interstitial-type O defect near the boundary of non-crystalline SiO2 on non-crystalline InGaZnO4, 1.7 Å into the amorphous InGaZnO4 from interface 2, bonded to 1 O at charge +2, bonded to 1 Ga + 1 In + 1 Zn at charge -2 by TASK (remark: one site in one model; one charge is only metastable; the glass itself may hold the carrier; not converged with the cell's size; the same calculation in HSE06 missed its lab check) -> E_t − E_v (+2/+1), a-InGaZnO4 -0.25 eV